Zn6Te5S (I222); Stillinger-Weber (force field) (remark: doubtful: it relaxed to a cell whose proportions differ from the given one's by over 8%); lowest optical phonon frequency at Γ (imaginary shown as negative) 32.77 cm⁻¹
Mo3Se3S2Te (Cm); r²SCAN+D3(BJ); E_form -0.76 eV per atom
W6NbTa (Amm2, #38); r²SCAN; crystal density 17.47 g/cm3; average distance from each atom to its closest neighbor 2.767 Å; lattice constant a 6.399 Å; b-axis length 6.395 Å; length of lattice vector c 19.18 Å
stibnite (antimony(III) sulfide), +0.75% biaxial strain in the (100) plane; HSE06+D3(BJ); calculated minimum direct band gap 1.972 eV [observed: unstrained Sb2S3 (Pnma): smallest direct gap 1.72 eV (single crystal, direct, optical absorption)]
Sn2GeZnSe4 (Pm); HSE; calculated VBM–CBM gap 0.57 eV
LiAg2TaSe4 (I-4), -4.5% uniaxial strain along [100], other dimensions held; GLLB-SC (remark: doubtful); harmonic mean of the directional hole effective masses 1.248 m_0
2H-niobium disulphide (P6_3/mmc, #194), +2.25% biaxial strain in the (0001) plane; rev-vdW-DF2; DOS near E_F (about ±0.2 eV) 0.990 states/eV per atom; strain energy per atom 13.09 meV per atom; ⟨σ_∥⟩ (tension positive) 4.953 GPa
TaZrS2Te2 (P3m1, #156), -2.4% uniaxial strain along [1-100]; rev-vdW-DF2; DOS near E_F (about ±0.2 eV) 0.589 states/eV per atom; strain energy per atom 4.501 meV per atom; longitudinal stress in uniaxial tension (+) or compression (−) -2.369 GPa
TaKSe2 (P6_3/mmc, #194); optB88-vdW; bulk modulus B 64 GPa
NiAu5In4 (C2/m); optB88-vdW (remark: doubtful: it includes the strain energy of another functional's geometry); E_form -0.15 eV per atom
MnBe3KF9 (P-6c2, #188); PBE+U; largest on-site spin moment 4.690 μ_B
Sr2CdZnO2S2 (P3m1); SCAN+rVV10; conduction-band effective mass 0.27 m_0